First-principles data

According to r2SCAN, SrLa2MnS5 [I4/mcm, tetragonal] has a calculated VBM–CBM gap of 1.6 eV.